formula, case, functional, remark, O 1s binding energy relative to the average for oxygen in the defect-free film [eV]
amorphous InGaZnO4 (cooled at 270 K/ps), "O atom (neighbours Zn at 1.94 Å (which has 4 O), In at 2.05 Å (5 O), In at 2.06 Å (5 O)), defect-free, quenched sample 2", HSE06 ΔSCF on r2SCAN geometries, not checked against measurements; a learned potential made the glass, -0.80